Simulation summary

Formula	Case	Functional	Remark	Result
adsorbate-free CoSi₂(111) cut to expose an intact Si-Co-Si sandwich layer	Hf atom (bonded to 4 Cl, and to Co and 2 Si of the surface) of intact adsorbed HfCl4, θ = 0.91 nm⁻²	RPBE ΔSCF on r²SCAN+rVV10 geometries	not checked against measurements; at best metastable, as a reacted form is lower; less sure for a transition metal in a compound	core-level Hf 4f7/2 binding-energy shift (relative to Hf bonded to 4 Cl in gaseous HfCl4, after adding the adsorbate-free surface's work function) -2.97 eV
reaction [Ni(H₂O)₆]²⁺ + C₉H₆NO⁻ ⇌ [Ni(C₉H₆NO)(H₂O)₄]⁺ + 2 H₂O in aqueous solution	ligand, in any protonation state: 8-hydroxyquinolinate	LC-ωPBE-D3(BJ)/SMD//B3LYP-D4 with no outer waters	the same calculation in ωB97M-V/SMD missed its lab check; the method's mean absolute error on like measurements is 8.8 log units	log10 of the binding constant at 25 °C 20.4
asymmetric (5̄ 3̄ 4)/(3̄ 2 1) grain boundary (misorientation 31°) in θ-CuAl₂ decorated with O interstitials	number 3 of 88 candidate sites, most stable first, ranked by a machine-learned force field, solute areal density 0.91 nm⁻²	r2SCAN	-	shortest O-Al distance 1.84 Å; Voronoi volume of the O solute 10.8 Å³
the reaction CH3CHCH2* → CH3CHCH* + H* on Al/Ni-terminated NiAl(110)	-	rev-vdW-DF2	this method missed its lab check	activation barrier from the adsorbed reactant 0.78 eV; energy of the transition state relative to the gas-phase reactant 0.36 eV